Simulation summary

Q: What does PET-OMAD-S (machine-learned potential) give for Sn₂Si₃ (space group Imm2) (under 4.5 GPa pressure)?
A: The lowest optical-branch frequency at the BZ center (negative for an imaginary mode) is 27.69 cm^-1.

Q: What does rVV10 give for SnTe₂ (space group P6₃/mmc) (remark: doubtful)?
A: The lowest optical-branch frequency at the BZ center (negative for an imaginary mode) is -41.51 cm^-1.

Task: estimate the PBEsol result for CrV₇ (space group I4/mmm) (-1.5% (001) biaxial strain).
Answer: lowest optical-branch frequency at the BZ center (negative for an imaginary mode) 156.4 cm^-1

Q: What does CHGNet 0.3.0 (machine-learned potential) give for Y2ZnIn (space group Fm-3m) (+0.5% biaxial strain in the (110) plane)?
A: The lowest optical-branch frequency at the BZ center (negative for an imaginary mode) is 50.16 cm^-1.

Q: What does PET-MAD-S 1.6 (machine-learned potential) give for Au₃Mg₂Sb (space group P3̄m1)?
A: The lowest optical-branch frequency at the BZ center (negative for an imaginary mode) is 21.85 cm^-1.

Task: estimate the r2SCAN result for AgGaTe2 (space group I-42d) (-2.25% uniaxial strain along [110], other dimensions held).
Answer: lowest optical-branch frequency at the BZ center (negative for an imaginary mode) 27.71 cm^-1

Q: What does PET-OMat-S (machine-learned potential) give for Al₃GaAs₂Sb₂ (space group P3m1) (under +2.25% shear between [0001] and [112̄0])?
A: The lowest optical-branch frequency at the BZ center (negative for an imaginary mode) is 40.85 cm^-1.

Q: What does r2SCAN give for zinc-blende SiGe (space group F-43m) (+3.6% biaxial strain in the (111) plane)?
A: The lowest optical-branch frequency at the BZ center (negative for an imaginary mode) is 383.5 cm^-1, the directionally averaged lattice thermal conductivity κL at 300 K is 91.14 W/m·K, the 300 K lattice thermal conductivity (LTC) transverse to the c axis is 88.88 W/m·K, the lattice thermal conductivity in the c direction at 300 K is 95.65 W/m·K and the isotopically pure lattice thermal conductivity κ_pure at 300 K, averaged over x, y and z is 134.7 W/m·K.

Q: What does HSE06 give for AlAuTi (space group P6̄m2)?
A: The lowest optical-branch frequency at the BZ center (negative for an imaginary mode) is 101.2 cm^-1.

Task: estimate the HISS result for half-Heusler BiMgCu (space group F4̄3m) (under 3 GPa pressure).
Answer: lowest optical-branch frequency at the BZ center (negative for an imaginary mode) 154.6 cm^-1

Task: estimate the HSE06 result for Pb₂SrCs₂Se₄ (space group C2/m).
Answer: lowest optical-branch frequency at the BZ center (negative for an imaginary mode) 21.93 cm^-1

Q: What does MACE-MPA-0 (machine-learned potential) give for NbCuAl (space group P4/nmm)?
A: The lowest optical-branch frequency at the BZ center (negative for an imaginary mode) is 82.89 cm^-1.

Q: What does r2SCAN give for Ca₄SeS₂Te (space group Pmmm)?
A: The lowest optical-branch frequency at the BZ center (negative for an imaginary mode) is 75.86 cm^-1.

Q: What does PBEsol give for Cu₂RuSc₂ (space group I4/mmm)?
A: The lowest optical-branch frequency at the BZ center (negative for an imaginary mode) is 124.4 cm^-1.

Task: estimate the r2SCAN result for GaAlAg₂Se₂Te₂ (space group C2).
Answer: lowest optical-branch frequency at the BZ center (negative for an imaginary mode) 24.20 cm^-1

Task: estimate the PET-OMat-S (machine-learned potential) result for Sc₃N₂ (space group P3̄m1) (+1% (0001) biaxial strain).
Answer: lowest optical-branch frequency at the BZ center (negative for an imaginary mode) 140.8 cm^-1

Q: What does LDA give for BiBr₃ (space group C2/m) (+1% (001) biaxial strain)?
A: The lowest optical-branch frequency at the BZ center (negative for an imaginary mode) is 24.56 cm^-1.

Task: estimate the GAM result for KCsS (space group P4₂/mmc) (with the lattice vectors of CsRbS).
Answer: lowest optical-branch frequency at the BZ center (negative for an imaginary mode) 43.75 cm^-1

Q: What does r2SCAN give for Zn2Ge2P3Sb (space group C2) (-1.2% uniaxial strain along [010])?
A: The lowest optical-branch frequency at the BZ center (negative for an imaginary mode) is 82.20 cm^-1.

Q: What does PET-OMat-S (machine-learned potential) give for Co3InN (space group Pm-3m) (on the lattice of Co3PdN)?
A: The lowest optical-branch frequency at the BZ center (negative for an imaginary mode) is 166.9 cm^-1.

Q: What does HSE12 give for Sc₃LaS₄ (space group Pm3̄m) (-0.75% (001) biaxial strain)?
A: The lowest optical-branch frequency at the BZ center (negative for an imaginary mode) is 95.21 cm^-1.

Q: What does rVV10 give for Ti₂VSe₄Te₂ (space group C2/m)?
A: The lowest optical-branch frequency at the BZ center (negative for an imaginary mode) is 88.97 cm^-1.

Task: estimate the r2SCAN+D3(BJ) result for ZrTi2Se6 (space group P-3m1) (-3.6% uniaxial strain along [1-100], other dimensions held).
Answer: lowest optical-branch frequency at the BZ center (negative for an imaginary mode) 25.28 cm^-1

Task: estimate the PET-MAD-S 1.6 (machine-learned potential) result for cubic Hf₃N₄.
Answer: lowest optical-branch frequency at the BZ center (negative for an imaginary mode) 85.42 cm^-1

Task: estimate the r2SCAN+D3(BJ)-ATM result for tetragonal CsN₃.
Answer: lowest optical-branch frequency at the BZ center (negative for an imaginary mode) 43.47 cm^-1, direction-averaged optical dielectric constant 2.573, long-wavelength index of refraction (isotropic average) 1.604 and birefringence Δn (ne − no) -0.173

Q: What does rVV10 give for CuAu-ordered AlCuSe₂ (-0.8% axial strain in the [110] direction)?
A: The lowest optical-branch frequency at the BZ center (negative for an imaginary mode) is 11.36 cm^-1.

Task: estimate the PBEsol result for TaRb₂FrO₄ (space group I4̄2m) (-1% (001) biaxial strain).
Answer: lowest optical-branch frequency at the BZ center (negative for an imaginary mode) -42.81 cm^-1, direction-averaged optical dielectric constant 2.924, long-wavelength index of refraction (isotropic average) 1.710 and birefringence Δn (ne − no) -0.012

Task: estimate the PBEsol result for VNi2Si2 (space group I4/mmm).
Answer: lowest optical-branch frequency at the BZ center (negative for an imaginary mode) 158.5 cm^-1

Q: What does r2SCAN+D3(BJ) give for Sn₂ZrS₃Se₃ (space group P3m1)?
A: The lowest optical-branch frequency at the BZ center (negative for an imaginary mode) is 19.63 cm^-1.

Task: estimate the PBEsol result for L12 Fe₃Ge (-2% axial strain in the [111] direction).
Answer: lowest optical-branch frequency at the BZ center (negative for an imaginary mode) 175.0 cm^-1

Q: What does PBEsol+SOC give for AuIn2 (space group Fm-3m) (+1.6% uniaxial strain along [111], other dimensions held)?
A: The lowest optical-branch frequency at the BZ center (negative for an imaginary mode) is 114.1 cm^-1.

Q: What does r2SCAN give for In₂ScN₃ (space group Cmc2₁)?
A: The lowest optical-branch frequency at the BZ center (negative for an imaginary mode) is 72.69 cm^-1, the directionally averaged lattice thermal conductivity κL at 300 K is 43.88 W/m·K and the isotopically pure lattice thermal conductivity κ_pure at 300 K, averaged over x, y and z is 44.08 W/m·K.